DFT results

r²SCAN run on LaAgGa₂Al₄ (space group #123) finished: shortest Ga–Ga bond length = 2.44 angstrom, nearest-neighbour Ga–Al distance = 2.61 angstrom, nearest-neighbour Ag–Al distance = 2.62 angstrom, nearest-neighbour La–Ga distance = 3.35 angstrom
r2SCAN+rVV10 run on Na₂Tl₃InI₆ (space group #12) finished: nearest-neighbour Na–I distance = 3.19 angstrom, nearest-neighbour In–I distance = 3.38 angstrom, nearest-neighbour Tl–I distance = 3.40 angstrom
r²SCAN run on Cu2AuZn (space group P4/mmm) finished: nearest-neighbour Cu–Au distance = 2.67 angstrom, nearest-neighbour Cu–Zn distance = 2.67 angstrom
r2SCAN+rVV10 run on Al₂BiSb (space group #122) finished: nearest-neighbour Al–Sb distance = 2.67 angstrom, nearest-neighbour Al–Bi distance = 2.74 angstrom